| Compound | Case | Functional | Remark | Result |
|---|---|---|---|---|
| silicon (100)-(2×1) whose dimers each hold one OH and one hydrogen, all OH on the same side of the row, after 0.8 OH per nm² are replaced by fluorine | reaction OH(surface) + HF(g) → F(surface) + H2O(g), surface unit cell of 1.18 nm² | r2SCAN+rVV10 | this method missed its lab check on metals | mean reaction energy (from zero up to this coverage) -0.35 eV |
| Al(111) + 3.6 S/nm² (adsorbed on the bare surface) | reaction S(g) → S(surface), surface unit cell of 0.83 nm² | r2SCAN+rVV10 | this method missed its lab check | mean reaction energy (from zero up to this coverage) -5.18 eV |
| AlN(10-10), with one F on each top Al and one H on each top N, after replacing 2.2 N per nm² by 3 F each | reaction N(surface) + 3 HF(g) → 3 F(surface) + NH3(g), surface unit cell of 0.93 nm² | HSE06//r2SCAN+rVV10 | not checked against measurements; a rebuilt layer, which a real surface needn't reach | mean reaction energy (from zero up to this coverage) -2.05 eV; mean reaction energy (from 1.1 per nm² up to this coverage) -2.10 eV |
| hydroxylated monoclinic HfO2(-111), with 2.3 terminal OH and 2.3 bridging OH per nm², after adsorbing 1.5 HCl per nm² | reaction HCl(g) → HCl(surface, split or whole), 1.31 nm² cell | rev-vdW-DF2//r2SCAN+rVV10 | not checked against measurements | mean reaction energy (from zero up to this coverage) -1.68 eV; mean reaction energy (from 0.8 per nm² up to this coverage) -1.64 eV |
| initially bare rutile TiO2(110), after replacing 3.5 O per nm² by 2 Br each | reaction O(surface) + 2 HBr(g) → 2 Br(surface) + H2O(g), 1.15 nm² cell | r2SCAN+rVV10 | not checked against measurements; sensitive to the slab's thickness | mean reaction energy (from zero up to this coverage) -0.88 eV; mean reaction energy (from 2.6 per nm² up to this coverage) -0.30 eV |
| fluorinated (111) surface of MgO bearing 13.1 bridging F per nm², following replacement of 6.6 O per nm² by 2 F apiece | reaction O(surface) + F2(g) → 2 F(surface) + 1/2 O2(g), surface unit cell of 0.92 nm² | rev-vdW-DF2//r2SCAN+rVV10 | not checked against measurements; a rebuilt layer, which a real surface needn't reach | mean reaction energy (from zero up to this coverage) -4.67 eV |
| rearranged form of bare β-Si3N4(0001), after replacing 2 N by 3 O at 4.0 places per nm² | reaction 2 N(surface) + 3/2 O2(g) → 3 O(surface) + N2(g), surface unit cell of 1.50 nm² | HSE06//r2SCAN+rVV10 | not checked against measurements; a rebuilt layer, which a real surface needn't reach; its edge-sharing tetrahedra may be unusually reactive | mean reaction energy (from zero up to this coverage) -10.96 eV |
| F-substituted, OH-terminated amorphous SiO2 (rearranged, 2.8 OH nm⁻² replaced) | reaction OH(surface) + HF(g) → F(surface) + H2O(g), surface unit cell of 1.45 nm² | r2SCAN+rVV10 | not checked against measurements; one patch of a glass that a learned potential made | mean reaction energy (from zero up to this coverage) -0.36 eV; mean reaction energy (from 1.4 per nm² up to this coverage) -0.34 eV |
| initially bare Cu(100), after adsorbing 3.9 O per nm² | reaction 1/2 O2(g) → O(surface), 1.01 nm² cell | rev-vdW-DF2//r2SCAN+rVV10 | r2SCAN+rVV10 missed its lab check | mean reaction energy (from zero up to this coverage) -2.05 eV; mean reaction energy (from 1.0 per nm² up to this coverage) -2.07 eV |
| Ir(111) + 3.9 Cl/nm² (adsorbed on the bare surface) | reaction HCl(g) → Cl(surface) + 1/2 H2(g), surface unit cell of 0.76 nm² | rev-vdW-DF2//r2SCAN+rVV10 | r2SCAN+rVV10 missed its lab check | mean reaction energy (from zero up to this coverage) -0.85 eV |
| HF-adsorbed β-Ga2O3(010) (rearranged, initially clean, 2.9 molecules/nm²) | reaction HF(g) → HF(surface, split or whole), surface unit cell of 1.37 nm² | rev-vdW-DF2//r2SCAN+rVV10 | not checked against measurements; a rebuilt layer, which a real surface needn't reach | mean reaction energy (from zero up to this coverage) -1.92 eV; mean reaction energy (from 0.7 per nm² up to this coverage) -1.85 eV |
| initially bare Ge(100), with buckled dimers (p(2×2)), after adsorbing 0.8 HBr per nm² | reaction HBr(g) → HBr(surface, split or whole), 1.28 nm² cell | RPBE//r2SCAN+rVV10 | r2SCAN+rVV10 missed its lab check on metals | mean reaction energy (from zero up to this coverage) -1.44 eV |